DFT results

compound	space group	system	theory	ionization potential (IP) [eV]
Hg1 S1 Se1 Zn1(11-20)	P3m1, no. 156	6.0 Å thick	PW91	5.80